Simulation summary

GaCdZr6 in Pm-3 by rSCAN -> volume 21.3 Å3/atom
BiCo4In4Sb3 in P-43m by AM05 -> volume 19.4 Å3/atom